First-principles data

We ran r²SCAN on Fe$_{i}$ in Al$_{7}$BN$_{8}$ in No. 8 (alloy with ordered site occupancies) (remark: this charge state isn't settled) and found that its nearest-neighbour Fe–B distance, charge state -1 is 1.67 Å.